Mg2Pb3S5 in R-3m, +1% uniaxial strain along [1-100] | MACE-MPA-0 (machine-learned potential) | softest optical mode frequency at q = 0 (negative if unstable): 32.65 1/cm
BaAu2Si2 in Fmmm | DFT-r2SCAN | volume per atom: 21 Å³ per atom